Be2GeSiN4 (Pmc2_1); HSE; theoretical bandgap energy 5.88 eV
ScIn5Se3S6 (P6_3cm); r2SCAN+rVV10; theoretical bandgap energy 1.08 eV
Na2InAlGe4 (Cc); HSE; theoretical bandgap energy 0.79 eV
BaB3N3F2 (P-1); HSE; theoretical bandgap energy 5.72 eV
BeWN2 (R3m); G0W0 with spin-orbit coupling; theoretical bandgap energy 1.61 eV
YSi8O (R-3m); HSE; theoretical bandgap energy 1.19 eV
Mg2Si5N8 (Cc); HSE; theoretical bandgap energy 4.69 eV
Li5Al3B2Te10 (P1); B3LYP; theoretical bandgap energy 2.66 eV